Computed values

Formula  Symmetry  Theory  Remark  Energy of mixing ΔE_mix (reference states: In2TeS5 and Ga2TeS5, both in space group P1) [meV atom⁻¹]
InGaTeS5  P1  BLYP  doubtful: it includes the strain energy of another functional's geometry  -4.265